Simulation summary

the reaction Zr(CH3CH(CH2)CH3)Cp2Cl* → ZrCp2Cl* + CH3CH(CH2)CH3* on Al-terminated D023-ZrAl3(110) was studied in optB88-vdW//rev-vdW-DF2 (remark: the same calculation in rev-vdW-DF2 missed its lab check; the saddle is mainly another motion than the bond's breaking), where its activation barrier relative to the adsorbed reactant equals 0.47 eV.
Within RPBE//rev-vdW-DF2, bond scission in Co(CO)3(NO)* to give Co(CO)2(NO)* and CO* on Si-terminated CoSi2(111) with a pre-existing Cl adlayer of 8.1 atoms per nm² (1.12 nm² surface supercell) (remark: the surface itself rearranges; the reactant is unbound in this method, so this means little) is found to have an activation barrier relative to the adsorbed reactant of 1.70 eV.
Within optB88-vdW//rev-vdW-DF2, the reaction CH3CH2OH* → CH2CH2OH* + H* on Ru(0001) precovered with 1.9 chd per nm² (1.59 nm² cell, chd: 1,3-cyclohexadiene) (remark: the same calculation in rev-vdW-DF2 missed its lab check on clean surfaces' barriers) is found to have an activation barrier relative to the adsorbed reactant of 0.88 eV and an activation barrier for the back reaction starting from separately adsorbed products of 0.83 eV.
the reaction SiClN(CH3)2* → SiN(CH3)2* + Cl* on Si-terminated HfSi(210) (axes b < c < a) was studied in optB88-vdW//rev-vdW-DF2 (remark: the same calculation in rev-vdW-DF2 missed its lab check), where its activation barrier relative to the adsorbed reactant equals 0.07 eV.